Calculated properties

Calculations on LaMgAgGe2 (I-4m2, #119) with r2SCAN yield an interband ε2 (0.5 eV) of 37, an interband ε2 (0.75 eV) of 21, an interband ε2 (1 eV) of 16, an interband ε2 (1.25 eV) of 14, an interband ε2 (1.5 eV) of 15 and an interband ε2 (2 eV) of 17. Calculations on Cs2Pt3USe6 (Fmmm, #69) with r2SCAN+rVV10 yield an other spins edge below the valence band top of 0.39 eV and an other spins edge above the conduction band bottom of 0.62 eV. Calculations on PdAuGa3 (Immm, #71) with r2SCAN yield a states at the Fermi level of 0.31 per eV per atom. With r2SCAN+U, we obtain for Ag4Ni3Sb2O10 (C2/m, #12) an electrons per atom (filled shells, Sb 5p) of 1.1, a band centre from the valence band top (filled shells, Sb 5p) of -5.84 eV, an electrons per atom (filled shells, O 2p) of 5.1 and a band centre from the valence band top (filled shells, O 2p) of -3.87 eV. With r2SCAN, we obtain for Y2TiPt2In3 (Amm2, #38) a mean Bader basin volume (Y) of 15.2 Å³, a mean Bader basin volume (Ti) of 11.7 Å³, a mean Bader basin volume (Pt) of 26.7 Å³ and a mean Bader basin volume (In) of 25.7 Å³. With r2SCAN+rVV10 shifted to the HSE06 gap, we obtain for C6H9N2O5P (Cc, #9) a refractive index at 589 nm (at 52° from c) of 1.52, a refractive index at 589 nm (along b) of 1.74 and a refractive index at 589 nm (at 36° from a) of 1.78. With r2SCAN+rVV10, we obtain for C12H9ClN2O2Ru (P-1) a mean Bader charge (N) of -1.30 e, a mean Bader charge (H) of 0.07 e, a mean Bader charge (Ru) of 1.05 e, a mean Bader charge (C) of 0.33 e, a mean Bader charge (O) of -1.21 e and a mean Bader charge (Cl) of -0.69 e. With r2SCAN+rVV10, we obtain for BaSiP2 (I-42d, #122) an energy of formation of -0.86 eV per atom.